Calculated properties

a-HfO<sub>2</sub> slab with 6.7 surface OH per nm², reaction O-H* + HfCp(OMe)3 → O-Hf(C5H5)(OMe)2* + MeOH (HfCp(OMe)3 = (cyclopentadienyl)trimethoxohafnium) at a full inhibitor layer of bis(dimethylamino)dimethylsilane (bound by SiMe2(NMe2)2 + H* → SiC4H12N* + C2H7N; 1.7 per nm²), supercell area 1.19 nm², p<sub>gas</sub> = 10 Pa | transition-state theory on optB88-vdW//r²SCAN+rVV10 (remark: not checked against measurements; from a constrained structure, not a true saddle; includes a rearrangement of the surface; one patch of a glass that a learned potential made; the top may be a constrained point on the way into the layer; with estimated vibrations) | log10(k/s⁻¹) from the adsorbed state at 250 °C: 0.2